Simulation summary

harmonic transition-state theory on optB88-vdW//rev-vdW-DF2 predicts that the reaction Mo((CH3)3CN)2(N(CH3)2)2* → Mo((CH3)3CN)2(CH3NCH2)(N(CH3)2)* + H* on Mo(110) precovered with 9.1 NH per nm² (slab area 1.75 × 10⁻¹⁴ cm² per cell) (remark: the same calculation in rev-vdW-DF2 missed its lab check on clean surfaces' barriers; the layer rearranges into a higher form than its reference, and a lower one may exist; may be too fast, as any rise to the separated fragments isn't counted) has a base-10 logarithm of the reaction probability per incident gas molecule at 300 °C, if not blocked by the layer of -11.0.